Calculated properties

r2SCAN meta-GGA gives an O atom (bonded to 2 In and 1 Ga; 2.79 Å from the defect) at interstitial H (charge -1; as H on metal; nearest metals In at 1.7 Å, Ga at 1.9 Å, Ga at 2.9 Å, In at 3.4 Å and In at 3.5 Å) in amorphous form of InGaZnO₄ (remark: not checked against measurements; a learned potential made the glass; usually not the lowest form at this charge; without the cell's charged background, about 0.2 eV higher per unit of positive charge; with the core hole its sign may differ) an initial-state O 1s core-level binding energy shift relative to the O average in the defect-free film of 0.00 eV and an initial-state O 1s core-level binding energy shift relative to the same atom in the defect-free structure of -0.17 eV.